Q: What does r2SCAN+rVV10 give for Ba₃V₂Se₈ (space group R-3m, no. 166)?
A: The elastic constant (C11) is 55.8 GPa, the elastic constant (C12) is 29.8 GPa, the elastic constant (C13) is 24.2 GPa, the elastic constant (C33) is 88.0 GPa, the elastic constant (C44) is 13.4 GPa and the elastic constant (C14) is 2.2 GPa.

Task: estimate the r2SCAN shifted to the HSE06 gap result for AcHSe (space group P6₃/mmc, no. 194).
Answer: refractive index at 589 nm (across c) 2.61 and refractive index at 589 nm (along c) 2.60

Task: estimate the r2SCAN result for CrCo₂Ir (space group Cmcm, no. 63).
Answer: elastic constant (C44) 114 GPa, elastic constant (C55) 99.3 GPa and elastic constant (C66) 112 GPa

Q: What does r2SCAN give for Y₆SiAs₂S₃ (space group C2/m, no. 12)?
A: The resistivity times mean free path along worst axis is 23.6 ×10⁻¹⁶ Ω m².